Computed values

SevenNet-0 (machine-learned potential) gives TaNbRu4Co2 in I4/mmm, no. 139 a volume of 14.0 Å³ per atom.

MS1 predicts that PdCu4Sn in F-43m, no. 216 has a volume of 13.4 Å³ per atom.

SCAN predicts that Sn2CuIn in P4/mmm, no. 123 has a volume of 22.4 Å³ per atom.

rVV10 gives In2Bi2Se5 in P-3m1, no. 164 (ε_biax = -3% in the (0001) plane) a volume of 27.7 Å³ per atom.